DFT results

| Compound | System | Theory | Remark | ⁶⁷Zn NQCC (C_Q) [MHz] |
|---|---|---|---|---|
| amorphous form of InGaZnO4 | Zn atom (bonded to 4 O; 2.67 Å from the defect) at interstitial H (charge +1; as a hydroxyl; nearest metals Zn at 2.3 Å, Zn at 2.6 Å, Zn at 2.6 Å, Zn at 2.7 Å and Ga at 2.8 Å) | LAK on r²SCAN geometries | such values missed their lab check; a learned potential made the glass | 29.7 |